compound	symmetry	functional	magnetic moment per atom [Bohr magnetons per atom]
Tl-1212 (Cu$_2$CaBa$_2$TlO$_7$)	-	r2SCAN+rVV10	0.00
Al$_2$CaC$_2$	P$\bar{3}$m1	DFT (PBEsol)	0.00
AlNaSi$_2$C$_3$	P6$_3$/mmc	r2SCAN+rVV10	0.00
hexagonal OsB$_2$	-	DFT (PBEsol)	0.00